Calculations on tetragonal Ca-La-Ir-Ru compound Ca4La4IrRu (I4/mmm, No. 139) with optB88-vdW (remark: doubtful: the cell and its end members may not have kept one structure) yield a mixing energy relative to Ca2La2Ru and Ca2La2Ir in the P4/mmm structure of 5.244 meV atom⁻¹.